DFT results

We ran r2SCAN hyperfine tensors on NV⁻ in diamond (ε = (+0.6, +0.6, 0)%, [¹³C] = 2.45%) and found that its nuclear memory count per defect centre is 0.986.